Relaxed structures from a DFT study of the reaction TaBr5* + H* → TaBr4* + HBr* on Al-terminated Al3Ta(110) precovered with 17.2 H per nm²

They can include metastable forms and reference structures, such as a clean host or a free molecule. Learned potentials proposed many of the starting structures, and made any amorphous part.

A slab (Al66H24Ta18), relaxed in rev-vdW-DF2 with the first 48 atoms held:
108
Lattice="10.8783 0 0 -2.7196 12.8247 0 0 0 27.5" pbc="T T F"
Al 1.36 2.138 6
Al 4.079 2.138 6
Al 6.799 2.138 6
Al 9.518 2.138 6
Al -1.36 6.412 6
Al 1.36 6.412 6
Al 4.079 6.412 6
Al 6.799 6.412 6
Al -1.36 10.687 6
Al 1.36 10.687 6
Al 4.079 10.687 6
Al 6.799 10.687 6
Al 0 0 7.36
Ta 2.72 0 7.36
Al 5.439 0 7.36
Ta 8.159 0 7.36
Ta 0 4.275 7.36
Al 2.72 4.275 7.36
Ta 5.439 4.275 7.36
Al 8.159 4.275 7.36
Al 0 8.55 7.36
Ta 2.72 8.55 7.36
Al 5.439 8.55 7.36
Ta 8.159 8.55 7.36
Al 1.36 2.138 8.72
Al 4.079 2.138 8.72
Al 6.799 2.138 8.72
Al 9.518 2.138 8.72
Al -1.36 6.412 8.72
Al 1.36 6.412 8.72
Al 4.079 6.412 8.72
Al 6.799 6.412 8.72
Al -1.36 10.687 8.72
Al 1.36 10.687 8.72
Al 4.079 10.687 8.72
Al 6.799 10.687 8.72
Ta 0 0 10.079
Al 2.72 0 10.079
Ta 5.439 0 10.079
Al 8.159 0 10.079
Al 0 4.275 10.079
Ta 2.72 4.275 10.079
Al 5.439 4.275 10.079
Ta 8.159 4.275 10.079
Ta 0 8.55 10.079
Al 2.72 8.55 10.079
Ta 5.439 8.55 10.079
Al 8.159 8.55 10.079
Al 1.393 2.162 11.448
Al 4.095 2.16 11.44
Al -1.357 6.404 11.423
Al 1.364 6.367 11.437
Al 4.089 6.412 11.425
Al -1.368 10.732 11.444
Al 1.359 10.71 11.414
Al 6.812 10.661 11.444
Al 6.772 2.087 11.454
Al 9.527 2.099 11.466
Al 6.81 6.45 11.51
Al 4.084 10.657 11.498
Ta 2.772 0.005 12.745
Al 0.028 8.606 12.682
Al 2.715 4.205 12.764
Ta -0.011 4.326 12.792
Ta 5.445 4.295 12.822
Ta 2.648 8.521 12.831
Al 2.791 12.765 12.772
Al 0.077 0.244 12.873
Al 8.142 3.953 12.86
Ta 8.265 8.555 12.874
Al 5.447 8.682 12.916
Ta 5.471 12.69 12.876
H 4.167 0.692 13.783
H 6.858 5.07 13.842
H 6.98 12.042 13.819
H 9.443 4.632 13.932
H 1.256 8.042 13.965
H -1.2 8.932 14.039
Al 4.067 6.294 14.095
Al 1.408 10.763 14.107
Al 6.947 1.984 14.228
Al 1.357 6.121 14.248
Al -1.254 6.476 14.165
Al -1.217 10.937 14.183
Al 9.596 2.083 14.33
Al 1.404 2.179 14.264
Al 4.065 2.461 14.377
H 5.347 7.438 14.423
H 3.324 7.894 14.392
H 2.699 9.479 14.388
Al 7.05 10.349 14.505
Al 4.163 10.826 14.471
H -0.19 12.5 14.526
H 5.057 4.052 14.615
H 0.548 4.399 14.55
Al 6.963 6.751 14.645
H 7.806 8.461 14.662
H 5.038 12.637 14.658
H 0.143 10.215 15.145
H 2.506 11.563 15.074
H 5.513 1.722 15.252
H 2.74 5.875 15.298
H 8.585 5.976 15.34
H 0.115 6.841 15.265
H -2.312 11.199 15.383
H 4.235 10.309 15.975
H 6.505 10.313 15.992
H 6.567 6.582 16.181
